First-principles data

Calculations on carbon-site phosphorus (P(C)) (site 3 of 6) in C6 Si5 Ta1 [P3m1] (substituted fraction x = 1/24) with DFT (r2SCAN) yield a substitution energy of 1.7 eV. With DFT (PBEsol), we obtain for Cd2 Mg1 O4 Zn1 [Pm] a conduction-band effective mass of 0.13 m₀. Calculations on a neutral potassium vacancy defect (Vac(K)) (10-fold site) in K4 P2 Zn1 [R3̄m] (calculated in a cell of 28 atoms) with DFT (PBE) yield a net spin magnetisation per cell of 1 μ_B and a maximum spin magnetic moment on a single atom of 0.048 μ_B. With r²SCAN+rVV10, we obtain for the (001) surface of NiNbO4 [P2/c] (9.9 Å film) a maximum spin magnetic moment on a single atom of 0.849 μ_B. With DFT (PBE), we obtain for a neutral indium vacancy defect (Vac(In)) (site 1 of 2) in Ga2 In1 N3 [P3m1] (36-atom cell, μi = μi(pure element)) an E_f of 5.6 eV. With HSE06@PBE, we obtain for a (0001)-oriented surface of α-quartz germanium dioxide [P3₂21] (7.6-Å-thick slab) a theoretical Eg (direct) of 4.601 eV. Measurements on bulk GeO2 (hexagonal, quartz type, P3121) find a band gap of 6.6 eV. With DFT (PBEsol), we obtain for a (112̄0)-oriented surface of ilmenite lithium niobate (5.2-Å-thick slab) a theoretical band gap of 3.7 eV. Measurements on bulk LiNbO3 (R3c) find an optical gap of 3.8 eV (single crystal, approximate, absorption edge at 330 nm). With RPBE, we obtain for Al1 In3 Mg2 S8 [R3̄m] an E_mix (ref. MgIn₂S₄ and MgAl₂S₄, both Fd3̄m) of 14.99 meV atom⁻¹. With PW91, we obtain for the (001) surface of B20 NiSi [P213] (6.7 Å film) (remark: doubtful: the average over energy may be far from the value at the Fermi level itself, and can even change the other way) a density of electronic states g(E) within roughly 0.2 eV on either side of the Fermi level of 0.386 states/eV per atom. With DFT (PBEsol), we obtain for a (100)-oriented surface of Ca1 Ge2 Zn2 [P4/nmm] (4.2-Å-thick slab) a mean nearest-neighbor separation of 2.628 Å, a distance between the top and bottom atomic planes of the slab of 2.500 Å and a smallest interatomic separation of 2.505 Å. With DFT (PBE), we obtain for a (100)-oriented surface of Ge2 Pd1 Pt1 [Pmn2₁] (7.4-Å-thick slab) a mean nearest-neighbor separation of 2.494 Å, a distance between the top and bottom atomic planes of the slab of 5.625 Å and a smallest interatomic separation of 2.458 Å. Calculations on Ga1 In3 Se3 Te1 [Cm] with r²SCAN+rVV10 yield a theoretical band gap of 0.7 eV. Calculations on tellurium-site iodine (I(Te)) (site 3 of 3) in Se1 Te3 Zn4 [R3m] (substituted fraction x = 1/12) with DFT (PBE) yield an a of 4.328 Å, a c-axis lattice parameter of 42.34 Å, an average distance from the dopant site to its 4 nearest neighbors of 2.897 Å and a change in cell volume per atom of 2.083 %. Calculations on a (100)-oriented surface of Mo3 W1 [C2/m] (8.9-Å-thick slab) with DFT (PBEsol) (remark: doubtful) yield a density of electronic states g(E) within roughly 0.2 eV on either side of the Fermi level of 0.876 states/eV per atom. With DFT (PBE), we obtain for Co1 Cu1 Ni1 [P3m1] an atomic volume of 11 A^3/atom. With r²SCAN+rVV10, we obtain for selenium-site chlorine (Cl(Se)) in copper vanadium selenide (Cu₃VSe₄) [P4̄3m] (substituted fraction x = 1/16) a net spin magnetisation per cell of 1 μ_B and a maximum spin magnetic moment on a single atom of 1.170 μ_B. Calculations on a neutral tungsten vacancy defect (Vac(W)) in Mo1 Si4 W1 [Cmmm] (calculated in a cell of 48 atoms) with DFT (PBE) yield a density of electronic states g(E) within roughly 0.4 eV on either side of the Fermi level of 0.095 states/eV per atom. With DFT-LDA, we obtain for a 2D slab of Br6 Cr1 Fe1 [R3] (1-layer slab) (remark: not the ground state; doubtful: it includes the strain energy of another functional's geometry) a heat of formation of -0.9 eV per atom. With DFT (PBE), we obtain for a neutral arsenic-on-gallium antisite defect (As(Ga)) (site 3 of 5) in As3 Ga5 P2 [Cm] (calculated in a cell of 30 atoms) (remark: doubtful) a net spin magnetisation per cell of 0.140 μ_B and a maximum spin magnetic moment on a single atom of 0.015 μ_B. Calculations on TaNbFe4Al2 [R-3m] with DFT (PBEsol) (remark: doubtful: it includes the strain energy of another functional's geometry) yield a heat of formation of -0.4 eV per atom. Calculations on NbZrN2 [P-6m2] with DFT (r2SCAN) yield a density of electronic states g(E) within roughly 0.2 eV on either side of the Fermi level of 0.373 states/eV per atom and an avg. Fermi velocity vF of 4.318 10⁵ m/s. With DFT-LDA, we obtain for Na2LiSbO4 [P-6m2] (under -1% of biaxial strain in the (0001) plane (on the ordered crystal's own axes)) a theoretical ε(lowest unoccupied) − ε(highest occupied) of 0.000 eV. With DFT (PBE), we obtain for the (110) surface of EuSrO2 [P4/mmm] (5.1 Å film) a γ_surf of 0.4 J m⁻². With DFT (PBEsol), we obtain for a (110)-oriented surface of zincblende tantalum carbide (15.3-Å-thick slab) a γ_surf of 2.4 J m⁻². Experimentally, TaC (phase not stated) has a mean surface energy of 1.29 J/m² (1373 K).